HISS predicts that interstitial H near the a-SiO2/a-InGaZnO4 interface (host a-InGaZnO4, depth from interface 1: 0.9 Å, bonded neighbors: 1 O at q = +1, 2 Ga at q = -1) (remark: one site in one model; a metastable level in HSE06; the same calculation in HSE06 missed its lab check) has a Fermi level above the amorphous InGaZnO4 VBM at which charge states 0 and -1 have equal formation energy of 2.28 eV.